| crystal | space group | functional | result |
|---|---|---|---|
| tetragonal Sr2PdAu3Ge4 | No. 115 | DFT-r2SCAN | 4d-projected electron count per Pd site in the occupied bands 9.3; mean energy of the filled palladium 4d states measured from the Fermi level -3.17 eV; 5d-projected electron count per Au site in the occupied bands 9.6; mean energy of the filled gold 5d states measured from the Fermi level -5.27 eV; 4s-projected electron count per Ge site in the occupied bands 1.6; mean energy of the filled germanium 4s states measured from the Fermi level -8.55 eV |
| trigonal Ba3Au2Zn2Sb4 | No. 164 | r2SCAN+rVV10 | 5p-projected electron count per Ba site in the occupied bands 6.0; mean energy of the filled barium 5p states measured from the Fermi level -14.03 eV; 5d-projected electron count per Au site in the occupied bands 9.8; mean energy of the filled gold 5d states measured from the Fermi level -4.98 eV; 3d-projected electron count per Zn site in the occupied bands 10; mean energy of the filled zinc 3d states measured from the Fermi level -7.69 eV |